First-principles data

According to PBEsol, In₂Se₅ [I4/m] has an average volume per atom of 27 A^3/atom.
According to r2SCAN+SOC, SrLaCu₂Sb₂ [P-3m1] has a theoretical bandgap of 0.0 eV.
At the r²SCAN level, a neutral Sb-on-Ca antisite in Ca2Pd4InSb3 [P-4m2] (30-atom cell, from the pure elements) shows a defect formation enthalpy ΔHf of 2.9 eV.
At the TM level, a Ti dopant on an Y site in yttrium hexaboride [Pm-3m] (1/8 substitution) shows a mean density of states in a window of roughly ±0.4 eV centred on EF of 0.141 states/eV per atom.
According to HSE06, a Cu dopant on a Pd site in HfZr₂Pd [P4/mmm] (1/8 substitution) has a mean density of states in a window of roughly ±0.4 eV centred on EF of 0.769 states/eV per atom.
According to r²SCAN, a neutral Na antisite on the In site (site 2 of 2) in Na₂In₂GeSe₆ [Cc] (44-atom host supercell) has a mean outward NN displacement Δr around the defect of 0.150 Å and a maximum host-atom displacement of 0.735 Å.
At the PBEsol level, Cd₄Mg₃ZnS₂Te₆ [Cm] shows an effective mass of electrons of 0.12 m_e.
According to r²SCAN, a (010) slab of CsC [Pnma] (9.8 Å thick film) (remark: doubtful: the cells may differ in a second way, such as a distortion that only some of them made, so their differences needn't come from the stated change) has a surface energy γ of 0.2 J m⁻².
According to PBEsol, a neutral Cd vacancy (site 3 of 6) in Cd2SeTe [Pmm2] (24-atom cell) (remark: doubtful: the cell, or its vacuum, may be too small for this result) has a theoretical width of the largest electronic gap close to EF of 0.727 eV and a theoretical energy gap between occupied and unoccupied states of 0.727 eV.
At the HSE12s level, LaYGeSe [R3m] shows a mean density of states in a window of roughly ±0.2 eV centred on EF of 0.147 states/eV per atom.
According to HSE06, GaAl₄Sb₅ [I-4] has a theoretical width of the largest electronic gap close to EF of 1.683 eV and a theoretical energy gap between occupied and unoccupied states of 1.683 eV. When Al0.8Ga0.2Sb (alloy, F-43m) is measured, the band gap is 1.49 eV (300 K, cast ingot, p-type 8.6e17 to 2.8e18 cm-3, optical).
At the HSE06 level, a (10-10) film of Ca3RhIn3Ge2 (about 13 Å thick (on the ordered crystal's own axes), with Ba for the outermost Ca) shows a mean density of states in a window of roughly ±0.2 eV centred on EF of 0.525 states/eV per atom.
According to r²SCAN, Ag₃Bi₃ZrS₈ [R-3m] has an E_form of -0.6 eV atom⁻¹.
According to MACE-MPA-0+D3(BJ) (machine-learned potential), AgPb₂ClBr₄ [C2/m] has an E_form of -1.1 eV atom⁻¹.
According to r²SCAN, AgLiCdSiSeS3 [P1] has a strong-absorption edge at α = 10 × 10⁴ cm⁻¹ of 3.340 eV, an optical reflectivity at a wavelength of 589 nm of 19.16 %, an index of refraction at 589 nm of 2.557, an extinction coefficient κ (λ = 589 nm) of 0.005, an index of refraction at 193 nm of 2.203 and an extinction coefficient κ (λ = 193 nm) of 1.387.
At the HSE06 level, the (11-20) surface of CaPdCuGa [R3m] (8.6 Å film) (remark: doubtful) shows a mean density of states in a window of roughly ±0.2 eV centred on EF of 0.372 states/eV per atom.